c-silicon, Crᵢ–Au(Si), charge -1, spin 2, about Cs symmetry / HSE06 hybrid DFT (remark: sensitive to the k-mesh) / net spin on all the Au atoms: -0.10 electrons / net spin on all the Cr atoms: 3.79 electrons / net spin on all the Si atoms: 0.31 electrons
a-In–Ga–Zn–O with cation ratio In:Ga:Zn = 1:4:1, O atom (bonded to 1 In and 2 Ga; 2.85 Å from the defect) at an O vacancy (charge +2; the missing O was bonded to 1 In, 1 Ga and 1 Zn; nearest metals Zn at 2.2 Å, In at 2.4 Å, Ga at 2.7 Å, Ga at 3.2 Å and Ga at 3.8 Å) / HSE06 on r2SCAN geometries (remark: such values missed their lab check; a learned potential made the glass) / quadrupole coupling C_Q of ¹⁷O: 6.45 MHz
a-In-Zn-O (cation ratio In:Zn = 2:1), Zn atom (bonded to 5 O at 1.98 to 2.12 Å), defect-free, quenched sample 5 / r2SCAN with semicore states (remark: such values missed their lab check; a learned potential made the glass) / quadrupole coupling C_Q of ⁶⁷Zn: 8.4 MHz
Si–N bond cleavage in water of the SiRN model cluster Si(SiH₃)₂(NH₂)–NHSiH₃ by OH⁻, 3 further explicit waters, etchant at 1 mol/L, associative path / ωB97M-V/SMD//B3LYP-D4 (remark: this method missed its lab check; in ωB97M-V/SMD it lies below a neighboring minimum, so is no barrier from that side) / Gibbs energy of the fourth transition state relative to the separated reactants (H transfer, 25 °C): 36.9 kJ/mol
a-In-Zn-O (cation ratio In:Zn = 1:2), nearest metal to an H on metal at interstitial H (charge -1) / r2SCAN ΔSCF (remark: not checked against measurements; a learned potential made the glass; most sites probably have a lower form) / scatter (1σ) of the core-level In 3d binding-energy shift (over 4 sites where that is In): 0.19 eV
SiO₂/Si(001) (model 3), Si dangling bond (backed by three Si, a model of the Pb1 centre) near the interface, 1.0 Å into the Si from interface 1, total charge -1, reaction: Si-H → bare Si + H in a nearby bond / HSE06 hybrid DFT (remark: one path at one site in one model; the bonds that change differ from those named; this method missed its lab check) / reverse barrier: 0.23 eV
bare InAs(110) surface, surface In atom (bonded to 3 As, and to Cl of the adsorbate; 0.3 Å below the adsorbate-free surface's top heavy atom) beside the adsorbed product of the step TiCl4 → TiCl3* + Cl*, coverage 0.64 per nm² / PBEsol ΔSCF on r2SCAN+rVV10 geometries (remark: its lab check passed, but had no case like this; its calibration, in a metal, may not carry over; the product may have lower forms) / core-level In 3d5/2 binding energy (from the vacuum level of the adsorbate-free surface, calibrated to one measured line): 449.00 eV
silyl-transfer reaction InF₃ + SiHCl₃ → In(SiCl₃)F₂ + HF in the gas phase / ωB97M-V//ωB97X-D3(BJ) (remark: not checked against measurements) / activation enthalpy at 298 K (from separated reactants, singlet path): 85.2 kJ/mol
As₂Se₃ with an amorphous structure, one CO2 molecule, at one cell's lowest site, centred 2.96 Å from the nearest atom of the undisturbed glass, closest contact O to As 3.15 Å / r2SCAN+rVV10 (remark: not checked against measurements; a learned potential made the glass) / solution energy (from the free gas, negative if bound): -0.46 eV / zero-point correction to the solution energy: 0.02 eV
β-Si3N4(0001) with 6.0 NH2 and 6.0 NH per nm², after adding 5.3 HCl per nm², one impact of a neutral 25 eV Ar atom, incident along the normal, aimed at a point 0.1 Å from the highest Si atom, on a line that passes 1.22 Å from H 4.1 Å above the top and 0.33 Å from H 3.1 Å above the top, slab at 0 K, at the moment of the greatest force on the projectile / r2SCAN molecular dynamics (remark: the total energy wasn't well conserved; one trajectory, not a mean) / kinetic energy of the projectile: 15.35 eV
clean (110) surface of molybdenum, surface Mo atom (bonded to 10 Mo, and to Si and I of the adsorbate; 0.1 Å above the adsorbate-free surface's top heavy atom; one of 3 alike) beside reacted SiI4 (split into Si (on Mo) and 4 × I (on Mo)), coverage 0.89 per nm² / r2SCAN ΔSCF on r2SCAN+rVV10 geometries (remark: its lab check passed, but had no case like this; other products may be lower) / core-level Mo 3d5/2 binding energy (from the Fermi level, calibrated to one measured line): 227.76 eV / core-level Mo 3d5/2 binding-energy shift (relative to the substrate's own line): -0.13 eV / initial-state part of the Mo 3d5/2 shift (relative to the substrate's own line): -0.08 eV / final-state (screening) part of the Mo 3d5/2 shift (relative to the substrate's own line): -0.05 eV
clean (111) surface of iridium, surface Ir atom (bonded to 9 Ir, and to F of the adsorbate; level with the adsorbate-free surface's top heavy atom; Ir-Ir 2.65 to 2.77 Å, Ir-adsorbate F 2.20 Å; one of 2 alike) beside the adsorbed product of the step WF6 → WF5* + F*, coverage 0.98 per nm² / r2SCAN on r2SCAN+rVV10 geometries (remark: the product may have lower forms) / Bader charge of Ir (ground state): 0.15 e / Bader charge of Ir (with the core hole, counting its charge): -0.01 e
Zn+Ti co-substituted Al₀.₇₅Sc₀.₂₅N in the zinc blende structure (cation site fractions: Zn 8.33%, Ti 8.33%), stress-free, one quasi-random Al28Sc12Ti4Zn4N48 cell / HSE06 on r2SCAN+rVV10 geometries (remark: not checked against measurements) / highest filled level relative to the wurtzite phase's (aligned at the anions): 0.00 eV / lowest empty level relative to the wurtzite phase's (aligned at the anions): 0.07 eV
Zn-substituted GaSb (F-43m, Ga-site dopant fraction 6.25%, dopant concentration 1.1×10²¹ cm⁻³), periodic array of neutral dopants, at the undoped r2SCAN+rVV10 lattice, no spin-orbit coupling / LAK on r2SCAN geometries (remark: not checked against measurements) / band velocity relative to the undoped band's (corrected for the array's band folding, at the Fermi surface): 1 / spectral weight kept by the unfolded band (at the Fermi surface): 92 % / share of the band on Zn (at the Fermi surface): 2.9 % / share of the band on the replaced atom before doping (at the Fermi surface): 1.5 %
Cd-substituted AlSb (F-43m, 3.12% Cd occupancy on the Al site, 5.4×10²⁰ cm⁻³), periodic array of neutral dopants, at the undoped r2SCAN+rVV10 lattice, no spin-orbit coupling / LAK on r2SCAN geometries (remark: the same calculation in HSE06 missed its lab check) / optical effective mass of the holes: 0.434 m_e / unscreened plasma energy: 1.30 eV
(101̄4) MnCl₂, reaction Mn* + 2 Cl* + THF(g) → Mn vacancy + MnCl2(THF)(g) at a top Mn atom (originally bonded to 5 Cl), 1.58 nm² cell / RPBE//r2SCAN+rVV10 (remark: not checked against measurements) / overall reaction energy per atom removed: 0.48 eV
molybdenite (molybdenum disulphide) (space group P6₃/mmc, No. 194), Se(S), 2H polytype, at the measured lattice, charge 0 / r2SCAN meta-GGA / Bader charge of Mo (mean over 3 atoms 2.5 Å from the defect's centre): 1.20 e / Bader charge of S (mean over 7 atoms 3.2 Å from the defect's centre): -0.63 e / Bader charge of S (mean over 3 atoms 3.4 Å from the defect's centre): -0.63 e / Bader charge of Mo (mean over 2 atoms 4.0 Å from the defect's centre): 1.24 e / Bader charge of S (mean over 2 atoms 4.6 Å from the defect's centre): -0.62 e
zinc-blende InP (space group F-43m), interstitial P, net spin 0 μB at charge +3 and 1 μB at charge +2 / r2SCAN meta-GGA (remark: one charge is never the lowest (negative U)) / mass-weighted displacement ΔQ between the charge states (+3/+2): 5.40 amu^½ Å / largest displacement of an atom between the charge states (+3/+2): 0.63 Å
clean (111) surface of copper, surface Cu atom (bonded to 9 Cu, and to N of the adsorbate; 0.3 Å above the adsorbate-free surface's top heavy atom; one of 3 alike) beside intact adsorbed Mo(NtBu)2(NMe2)2, coverage 0.67 per nm² / r2SCAN ΔSCF on r2SCAN+rVV10 geometries (remark: its lab check passed, but had no case like this) / core-level Cu 2p3/2 binding energy (from the Fermi level, calibrated to one measured line): 932.68 eV / core-level Cu 2p3/2 binding-energy shift (relative to the substrate's own line): -0.12 eV / initial-state part of the Cu 2p3/2 shift (relative to the substrate's own line): 0.04 eV / final-state (screening) part of the Cu 2p3/2 shift (relative to the substrate's own line): -0.16 eV
interstitial H in amorphous In-Zn oxide (In:Zn = 1:5), Fermi level at the conduction band minimum, against ½H2 / r2SCAN meta-GGA (remark: a learned potential made the glass; not checked against measurements; some of its traps are shallow in r2SCAN, and may ionise in a larger cell) / standard deviation over sites of the formation energy (charge -1): 0.34 eV
the second intermediate in the aqueous cleavage of the Si-N bond of Si(NH2)3-NH2 (a cluster model of silicon nitride) by HF2⁻, 2 further explicit waters, etchant at 1 mol/L, associative path; at this point: adduct / ωB97M-V/SMD//B3LYP-D4 / Si-N Wiberg bond order (bond to the leaving group): 0.41 / intrinsic atomic orbital charge on the central Si: 1.76 e / intrinsic atomic orbital charge on the leaving N: -0.79 e / Si-F Wiberg bond order (new bond): 0.47
SiH2CH3 adsorbed on Si-terminated IrSi(011) (axes b < a < c) precovered with 2.5 CH2CHCH2 per nm², 1.57 nm² cell / r2SCAN+rVV10//rev-vdW-DF2 (remark: the same calculation in rev-vdW-DF2 missed its lab check on clean surfaces) / formation energy (against CH4(g), SiH4(g) and H2(g)): -1.62 eV / change in adsorption energy from the clean surface (positive if weaker): -0.03 eV
bixbyite indium(III) oxide, V(In)–Mo(In), charge +1, spin 1/2, on the In site with 6 O at a mean 2.18 Å and the In site with 6 O at a mean 2.19 Å, about C1 symmetry, nucleus: In with 6 O at 2.07 to 2.30 Å, 2.3 Å from the atom with the most spin / HSE06 hybrid DFT (remark: this charge is never the stable one) / quadrupole coupling eQVzz/h of ¹¹⁵In: 106 MHz / field-gradient asymmetry η: 0.54 / net spin on the atom (in its Voronoi cell): -0.006 electrons / net s spin on the atom (in its PAW sphere): -0.006 electrons / net p spin on the atom (in its PAW sphere): -0.005 electrons / net d spin on the atom (in its PAW sphere): 0.002 electrons
aqueous Y-O scission with the HF/H₃O⁺ pair as the etchant (YF₂(H₂O)-OY(OH)₂(H₂O) cluster for Y₂O₃), 3 further explicit waters, etchant at 1 mol/L, its parts already together, a path on which the metal first binds the new group / PBE0-D3(BJ)/SMD//B3LYP-D4 (remark: this method missed its lab check; includes the metal's uptake of water; the metal may hold too few waters; forms with a further bridge, which can be much lower, were left out) / Gibbs energy of the reactant complex relative to the separated reactants (25 °C): -170.5 kJ/mol
WN (space group Pm-3m), Br trapped at a vacancy of W, Br next to 3 W and 7 N, host N displaced off the lattice sites / r2SCAN meta-GGA / Bader charge of Br: -0.48 e / Bader volume of Br: 18.4 Å³
fluorinated anatase TiO₂(001) with 4.7 terminal F per nm², after replacement of 1.6 O per nm² by 2 F each, 1.28 nm² cell / r2SCAN+rVV10 (remark: a rebuilt layer, which a real surface needn't reach) / shift of the vacuum level from the unmodified surface (against the potential deep in the slab): 0.06 eV
Al₀.₇₅Sc₀.₂₅N with dual cation substitution by Zn (2.08%) and Zr (2.08%) in the layered-hexagonal (h-BN-type) phase, layers held planar, stress-free, one quasi-random Al34Sc12ZrZnN48 cell / HSE06 on r2SCAN+rVV10 geometries (remark: not checked against measurements) / highest filled level relative to the wurtzite phase's (aligned at the anions): 1.03 eV / lowest empty level relative to the wurtzite phase's (aligned at the anions): -0.44 eV
abstraction RuF₅(g) + CH₃(g) → RuF₄(g) + CH₃F(g) / r2SCAN-D4//ωB97X-D3(BJ) (remark: the same calculation in ωB97M-V missed its lab check on activation energies) / activation enthalpy at 298 K (from separated reactants, quintet path): -20.5 kJ/mol
Hf/C co-substituted B1-Al₀.₇₅Sc₀.₂₅N (Hf on 2.08% of cation sites, C on 2.08% of anion sites), stress-free, one quasi-random Al35Sc12HfCN47 cell / HSE06 on r2SCAN+rVV10 geometries (remark: not checked against measurements) / highest filled level relative to the wurtzite phase's (aligned at the anions): 0.57 eV / lowest empty level relative to the wurtzite phase's (aligned at the anions): -0.82 eV
H-terminated (111) face of diamond, one H on every top C atom, ordered monolayer of the alkyne C14H26 (C-H* + R-C≡CH → C-CH=CHR*, R = dodecyl), 3.65 molecules per nm², 1 per cell / rev-vdW-DF2 (remark: not checked against measurements) / reaction energy per molecule (from the uncoated surface and the gas, negative if favourable): -2.13 eV / reaction energy per area (from the uncoated surface and the gas, negative if favourable): -7.8 eV/nm²
atomic C on Si-terminated NiSi₂(111) with 15.6 Si per nm² preadsorbed, 1.15 nm² cell / RPBE//rev-vdW-DF2 (remark: the same calculation in rev-vdW-DF2 missed its lab check on clean surfaces; the surface itself rearranges; an adsorbed state may be short-lived) / formation energy (against CH4(g) and H2(g)): 3.41 eV / change in adsorption energy from the clean surface (positive if weaker): 0.07 eV
a single Ir adatom on monolayer WS2 under 3% of biaxial tension / rev-vdW-DF2 (remark: the same calculation in r2SCAN+rVV10 missed its lab check on metal adatoms) / adsorption energy from the free atom (negative if bound): -3.258 eV